Relaxed structures from a DFT study of the reaction O-H* + O-TiCl3* → (O)2TiCl2* + HCl (later ligand exchange; following O-H* + TiCl4 → O-TiCl3* + HCl; the grafted Ti is bonded to one O and two OH of the surface) on hydroxylated α-Al2O3(0001), with 15.3 bridging OH per nm²

They can include metastable forms and reference structures, such as a clean host or a free molecule. Learned potentials proposed many of the starting structures, and made any amorphous part.

A slab (Al49Cl2H19O84Ti), relaxed in r2SCAN+rVV10 with the first 35 atoms held:
155
Lattice="12.5758 0 0 -6.2879 10.891 0 0 0 22.5" pbc="T T F"
Al 0.001 0 6
Al 8.085 1.556 6
Al 3.594 3.112 6
Al -0.897 4.668 6
Al 7.187 6.224 6
Al 2.696 7.78 6
Al -1.796 9.335 6
O 11.002 0.59 6.137
O 1.299 1.069 6.137
O 3.871 1.453 6.137
O 6.511 2.146 6.137
O 9.383 2.625 6.137
O -0.621 3.009 6.137
O 2.019 3.702 6.137
O 4.892 4.181 6.137
O 7.464 4.565 6.137
O -2.472 5.258 6.137
O 0.401 5.737 6.137
O 2.972 6.121 6.137
O 5.612 6.814 6.137
O -4.091 7.293 6.137
O -1.519 7.677 6.137
O 1.121 8.369 6.137
O 3.994 8.848 6.137
O 6.565 9.233 6.137
O -3.37 9.925 6.137
O -0.498 10.404 6.137
O 2.074 10.789 6.137
Al 5.391 1.038 7.002
Al 0.899 2.594 7.002
Al 8.984 4.149 7.002
Al 4.492 5.705 7.002
Al 0.001 7.261 7.002
Al -4.49 8.817 7.002
Al 3.594 10.373 7.002
Al 2.697 0.518 7.279
Al 10.78 2.073 7.279
Al 6.289 3.632 7.28
Al 1.798 5.19 7.282
Al -2.694 6.743 7.28
Al 5.388 8.298 7.283
Al 0.9 9.853 7.283
O 4.274 0.066 8.284
O 6.789 0.56 8.277
O 9.602 0.932 8.279
O -0.213 1.618 8.28
O 2.297 2.116 8.28
O 5.103 2.487 8.278
O 7.866 3.179 8.277
O 10.38 3.672 8.273
O 0.614 4.044 8.278
O 3.375 4.734 8.277
O 5.891 5.228 8.275
O 8.698 5.602 8.277
O -1.112 6.29 8.279
O 1.397 6.78 8.283
O 4.207 7.157 8.28
O 6.972 7.846 8.282
O -3.09 8.335 8.278
O -0.285 8.71 8.277
O 2.482 9.401 8.28
O 4.994 9.896 8.282
O -4.772 10.269 8.281
Al 8.086 1.556 9.148
Al 3.593 3.117 9.14
Al -0.9 4.67 9.136
Al 7.186 6.221 9.15
Al -6.284 10.888 9.148
Al 2.695 7.78 9.166
Al -1.791 9.328 9.151
Al 5.389 1.038 9.611
Al 0.9 2.6 9.609
Al 8.98 4.156 9.607
Al 4.485 5.715 9.615
Al 0.005 7.257 9.622
Al -4.494 8.808 9.611
Al 3.592 10.369 9.616
O 9.186 2.516 10.445
O -0.638 3.212 10.442
O 4.718 4.074 10.448
O 8.365 0.127 10.462
O 11.197 0.486 10.483
O 1.116 0.97 10.472
O 3.859 1.681 10.47
O 6.69 2.034 10.466
O 2.201 3.594 10.476
O 7.469 4.792 10.466
O -2.287 5.159 10.455
O 0.209 5.612 10.478
O 2.971 6.344 10.468
O 5.8 6.705 10.464
O 8.306 7.187 10.473
O -1.514 7.889 10.481
O 1.304 8.272 10.455
O 3.81 8.746 10.472
O 6.566 9.459 10.467
O -3.18 9.8 10.458
O -0.682 10.298 10.463
Al 2.702 0.492 11.345
Al 10.751 2.074 11.362
Al 6.297 3.63 11.392
Al 1.801 5.203 11.448
Al -2.688 6.736 11.405
Al 5.382 8.296 11.407
Al 0.912 9.86 11.39
Al 12.568 0.005 11.721
Al 8.063 1.578 11.723
Al 3.602 3.167 11.69
Al -0.898 4.65 11.682
Al 7.159 6.245 11.714
Al -1.796 9.354 11.725
Al 2.661 7.784 11.75
O 10.499 3.551 12.515
O 4.061 0.013 12.593
O 6.939 0.455 12.604
H 4.823 0.618 12.628
O 9.616 1.113 12.567
O 5.105 2.653 12.564
O 7.663 3.101 12.618
H 8.41 3.722 12.643
O 0.627 4.139 12.607
O 3.175 4.646 12.608
O 6.037 5.111 12.597
O 8.689 5.798 12.618
O -1.271 6.163 12.618
O 1.548 6.65 12.599
O 4.214 7.324 12.564
O 6.767 7.767 12.624
O -2.923 8.226 12.618
H 7.511 8.391 12.646
O -0.258 8.901 12.58
O 2.273 9.327 12.619
O 5.151 9.792 12.616
O -4.748 10.473 12.564
O -0.368 1.563 12.656
O 2.436 2.066 12.659
H 3.882 5.304 12.705
H 0.635 6.957 12.693
H 3.035 9.93 12.654
H 2.903 1.677 13.421
H 6.4 4.842 13.445
H 7.302 0.188 13.451
H 9.78 1.36 13.479
H 5.246 2.904 13.477
H -1.955 3.437 13.469
H -1.527 5.943 13.517
H 8.69 6.202 13.488
H 4.333 7.495 13.498
H -2.57 8.055 13.493
H -0.096 9.165 13.485
H 5.491 9.522 13.472
H -4.57 10.684 13.488
Ti 0.648 2.656 13.6
Cl 1.778 1.446 15.323
Cl -0.82 3.419 15.259
